Simulation summary

[PBEsol] trigonal TiCo2NiSi5 (space group P3m1), [11-20] axis strained uniaxially by -0.8%: optical reflectivity at a wavelength of 589 nm = 48.13 %, index of refraction n for 589 nm light = 4.219, imaginary part of the refractive index at 589 nm = 2.301, index of refraction n for 193 nm light = 1.686, imaginary part of the refractive index at 193 nm = 2.751
[MS2] AlB2-type TaB2: optical reflectivity at a wavelength of 589 nm = 72.88 %, index of refraction n for 589 nm light = 1.843, imaginary part of the refractive index at 589 nm = 4.370, index of refraction n for 193 nm light = 2.210, imaginary part of the refractive index at 193 nm = 1.972
[PBEsol] tetragonal La5CoSn (space group P4/mmm), ε_biax = -2.4% in the (001) plane: optical reflectivity at a wavelength of 589 nm = 62.68 %, index of refraction n for 589 nm light = 2.830, imaginary part of the refractive index at 589 nm = 3.958, index of refraction n for 193 nm light = 0.823, imaginary part of the refractive index at 193 nm = 2.115
[r2SCAN] orthorhombic MgCdB4 (space group Fmmm): optical reflectivity at a wavelength of 589 nm = 64.63 %, index of refraction n for 589 nm light = 1.207, imaginary part of the refractive index at 589 nm = 2.963, index of refraction n for 193 nm light = 2.623, imaginary part of the refractive index at 193 nm = 1.028
[TPSSh] tetragonal WO3 (space group P4/ncc), uniaxially strained by +1.5% along [001], zero transverse strain (remark: doubtful): optical reflectivity at a wavelength of 589 nm = 22.59 %, imaginary part of the refractive index at 589 nm = 0.036
[PBEsol] PdAu2Zn2 (space group R-3m): optical reflectivity at a wavelength of 589 nm = 67.61 %, index of refraction n for 589 nm light = 1.487, imaginary part of the refractive index at 589 nm = 3.490, imaginary part of the refractive index at 193 nm = 1.638
[PBEsol] tetragonal YNiIn5 (space group P4/mmm): optical reflectivity at a wavelength of 589 nm = 65.50 %, index of refraction n for 589 nm light = 3.260, imaginary part of the refractive index at 589 nm = 4.433, index of refraction n for 193 nm light = 0.643, imaginary part of the refractive index at 193 nm = 2.202
[PBEsol] orthorhombic Hf4RhCu (space group Cmmm): optical reflectivity at a wavelength of 589 nm = 60.51 %, imaginary part of the refractive index at 589 nm = 3.895, index of refraction n for 193 nm light = 1.331
[r2SCAN] cubic ZnO2: optical reflectivity at a wavelength of 589 nm = 11.09 %, index of refraction n for 589 nm light = 1.998, imaginary part of the refractive index at 589 nm = 0.000, index of refraction n for 193 nm light = 2.409, imaginary part of the refractive index at 193 nm = 0.309
[PBEsol] tetragonal MgPdAu6 (space group I4/mmm), biaxially strained by -2.4% in the (001) plane, cell otherwise fixed: optical reflectivity at a wavelength of 589 nm = 60.97 %, index of refraction n for 589 nm light = 1.922, imaginary part of the refractive index at 589 nm = 3.341, index of refraction n for 193 nm light = 1.536, imaginary part of the refractive index at 193 nm = 1.516
[PBEsol] orthorhombic HfZr2PtAu2Al3 (space group Amm2), ε_biax = -3% in the (001) plane: optical reflectivity at a wavelength of 589 nm = 51.65 %, index of refraction n for 589 nm light = 3.322, imaginary part of the refractive index at 589 nm = 2.967, index of refraction n for 193 nm light = 1.726, imaginary part of the refractive index at 193 nm = 2.147
[LAK] rhombohedral Y6RuO12 (space group R-3): optical reflectivity at a wavelength of 589 nm = 17.37 %, index of refraction n for 589 nm light = 2.376, imaginary part of the refractive index at 589 nm = 0.325, index of refraction n for 193 nm light = 2.214, imaginary part of the refractive index at 193 nm = 0.522
[r2SCAN] PdTe5 (space group C2/m), +1% biaxial strain in the (001) plane: optical reflectivity at a wavelength of 589 nm = 61.99 %, index of refraction n for 589 nm light = 3.361, imaginary part of the refractive index at 589 nm = 4.043, index of refraction n for 193 nm light = 1.483, imaginary part of the refractive index at 193 nm = 1.490
[PBEsol] Ir2Co3Rh (space group Pmm2): optical reflectivity at a wavelength of 589 nm = 74.50 %, index of refraction n for 589 nm light = 2.880, imaginary part of the refractive index at 589 nm = 5.489, index of refraction n for 193 nm light = 1.052, imaginary part of the refractive index at 193 nm = 1.947
[SCAN] rhombohedral Zr4Ru (space group R-3m): optical reflectivity at a wavelength of 589 nm = 56.02 %, index of refraction n for 589 nm light = 3.697, imaginary part of the refractive index at 589 nm = 3.401, index of refraction n for 193 nm light = 0.951, imaginary part of the refractive index at 193 nm = 2.453
[PBEsol] D022 NbPd3 (space group I4/mmm), ε_biax = +1.2% in the (001) plane: optical reflectivity at a wavelength of 589 nm = 54.99 %, index of refraction n for 589 nm light = 5.137, imaginary part of the refractive index at 589 nm = 2.826, index of refraction n for 193 nm light = 0.921, imaginary part of the refractive index at 193 nm = 2.290